First-principles data

1. 4H-silicon carbide (P63mc), C vacancy defect paired with vanadium at the Si position, on h-site C and h-site Si, spin moment 0 μB for charge -1 and 1 μB for charge -2, metastable state at charge -2: r2SCAN + one-dimensional multiphonon theory with HSE06 coupling (remark: such values missed their lab check badly, and real capture can be far faster) σn(T = 300 K) for direct multiphonon capture of an electron at a defect of charge -1 3.1e-17 cm²
2. monoclinic HfO2 (P21/c), Ca on Hf's site next to a vacancy of O, on the O site with 3 Hf neighbours at a mean 2.08 Å, net spin 0 μB at charge 0 and 1 μB at charge -1, in a metastable form at charge -1: r2SCAN + one-dimensional multiphonon theory with HSE06 coupling (remark: such values missed their lab check badly, and real capture can be far faster) σn(T = 300 K) for direct multiphonon capture of an electron at a defect of charge 0 7.3e-15 cm²
3. quartz (silica) (P3221), O vacancy defect paired with F at the O position (v_{O}–F_{O}), M_tot = 1 μ_B at q = 0, M_tot = 0 μ_B at q = -1, metastable state at q = -1: HSE06 + one-dimensional multiphonon theory (remark: such values missed their lab check badly, and real capture can be far faster) σn(T = 300 K) for direct multiphonon capture of an electron at a defect of charge 0 3e-16 cm², σn(T = 150 K) for direct multiphonon capture of an electron at a defect of charge 0 4.1e-16 cm², σn(T = 450 K) for direct multiphonon capture of an electron at a defect of charge 0 2.4e-16 cm², electron capture coefficient Cn at 300 K by direct multiphonon capture, initial charge state 0 5e-09 cm³/s, thermal activation energy of σn near 300 K, electron capture at q = 0 -0.01 eV
4. beta-Ga2O3 (C2/m), N on O's site next to a vacancy of O, on the O site with 3 Ga neighbours at a mean 1.91 Å and the O site with 4 Ga neighbours at a mean 2.01 Å, net spin 0 μB at charge +1 and 1 μB at charge 0, in a metastable form at charge +1: r2SCAN + one-dimensional multiphonon theory with HSE06 coupling (remark: one charge is never the lowest (negative U); one vibration describes it poorly; the host also self-traps holes; such values missed their lab check badly, and real capture can be far faster) direct multiphonon-emission cross section for valence-band hole capture at 300 K, q = 0 3.8e-18 cm²